LiF surface with (100) orientation, reaction Li* + F* + 2 CO(g) → Li vacancy + LiF(CO)2(g) at a top Li atom (originally bonded to 5 F), lateral cell area of 1.18 nm² | r²SCAN+rVV10 (remark: not checked against measurements) | ΔE_rxn per atom removed (overall reaction): 3.42 eV
EtCpH adsorbed on Rh(111), EtCpH: 1-ethylcyclopentadiene | rev-vdW-DF2 | shortest C–Rh bond length between adsorbate and surface: 2.11 angstrom | maximum C-C bond length within the adsorbate: 1.53 angstrom
non-crystalline Y2O3 layer over a non-crystalline SiO2 underlayer, Si atom (bonded to 4 O at 1.60 to 1.61 Å; 5.7 Å into the amorphous SiO2 from the interface) in a stack | PBEsol ΔSCF on HSE06 geometries (remark: atoms' shifts narrowly missed their lab check; one small model of the interface; the frozen core made Si's shifts 12% too large in test molecules) | ΔBE(Si 2p) vs. the amorphous SiO2 interior mean: -0.16 eV | initial-state (IS) term of the Si 2p core-level shift (CLS) with the mean line inside the amorphous SiO2 taken as zero: -0.14 eV | total minus initial-state Si 2p core-level shift (both relative to the mean line inside the amorphous SiO2): -0.02 eV
polar orthorhombic (Pca21) Hf0.5Zr0.5O2 with Ca on 6.25% of the cation sites and compensating vacancies on 3.12% of the O sites, (111) film at +2% biaxial strain, one quasi-random Hf15Zr15Ca2O62 cell | r²SCAN+rVV10 (remark: not checked against measurements) | average clamped static dielectric constant: 26.2 | film k value (static, out-of-plane, fixed strain): 26.3 | ⟨ε∞⟩: 4.75 | κ along the long axis a (static, fixed strain): 21.9 | clamped static relative permittivity along b: 26.7 | static k value along the polar c axis at fixed strain: 30.0
amorphous HfO2 with 6.7 OH per nm², reaction O-H* + Hf(NMe2)4 → O-Hf(NMe2)3* + HNMe2 (Hf(NMe2)4 = tetrakis(dimethylamido)hafnium) at a full inhibitor layer of benzenethiol (bound by PhSH + OH* → C6H5S* + H2O; 4.2 per nm²), 1.19 nm² cell, gas at 10 Pa | transition-state theory on optB88-vdW//r²SCAN+rVV10 (remark: not checked against measurements; a surface atom is drawn up, over an unknown barrier; from a constrained structure, not a true saddle; one patch of a glass that a learned potential made; other bonds change too; with estimated vibrations) | log₁₀ of the net reaction rate per surface site (s⁻¹) at 150 °C, side reactions ignored: -30.5 | log₁₀ of the net reaction rate per surface site (s⁻¹) at 250 °C, side reactions ignored: -25.7 | log₁₀ of the net reaction rate per surface site (s⁻¹) at 350 °C, side reactions ignored: -22.4
gas-phase dissociation PhEt → CH2Ph + CH3, parent molecule: ethylbenzene | r²SCAN-D4//ωB97X-D3(BJ) (remark: not checked against measurements) | bond cleavage energy at 0 K: 2.89 eV
clean Co(0001) surface, Cl atom (in Cl3MoO; bonded to Mo, and to 2 Co of the surface) of the adsorbed product of the step MoOCl4 → MoOCl3* + Cl*, adsorption density 1.19 nm⁻² | r²SCAN ΔSCF on r²SCAN+rVV10 geometries (remark: its lab check passed, but had no case like this; the product may have lower forms) | BE(Cl 2p3/2) relative to the Fermi edge with single-line experimental calibration: 198.58 eV
ZrO2 (polar orthorhombic Pca2₁) doped with Ba on 3.12% of the cation sublattice and charge-balanced by vacancies on 1.56% of O sites, film orientation (001), -3% biaxial strain, Zr31BaO63 simulation cell, one quasi-random structure | DFT-r2SCAN (remark: not checked against measurements) | a: 5.149 angstrom | b: 4.922 angstrom | c-axis lattice constant: 5.229 angstrom
hydrogen interstitial defect in a-In-Ga-O, In/Ga = 1/1, site-averaged | DFT-HSE06 (remark: a learned potential made the glass; not checked against measurements) | lowest single-step proton hopping barrier between O atoms, charge state +1: 0.73 eV
amorphous In-Ga-Zn oxide (In:Ga:Zn = 1:2:1), O atom (bonded to 2 In, 1 Ga and 1 Zn; 3.71 Å from the defect) at an O vacancy holding one H (charge -1; as H on metal; the missing O was bonded to 1 In and 2 Ga; nearest metals Ga at 1.9 Å, In at 2.5 Å, Ga at 2.7 Å, In at 3.0 Å and In at 3.6 Å) | DFT-r2SCAN (remark: not checked against measurements; a learned potential made the glass; metals trap two of the electrons, and in HSE06 such forms are almost never as stable as charge +1; includes a lasting rearrangement of the glass; without the cell's charged background, about 0.2 eV higher per unit of positive charge; with the core hole its sign may differ) | initial-state O 1s core-level binding energy shift relative to the O average in the defect-free film: 0.14 eV | ΔEB(O 1s, initial state) with respect to the same site in the defect-free cell: 0.15 eV
reaction MoO(acac)2(OH)* → MoO2(acac)2* + H* on Mo(110), acac: acetylacetonate | RPBE//rev-vdW-DF2 (remark: this method puts whole depositions too far uphill) | ΔE of reaction with adsorbates at infinite separation: -1.15 eV
Mg-Mo co-doped wurtzite GaN with 25% Mg and 8.33% Mo on the cation sites, zero pressure, one Ga32Mg12Mo4N48 SQS | DFT (LDA) (remark: not checked against measurements) | a: 3.224 angstrom | c-axis lattice constant: 5.172 angstrom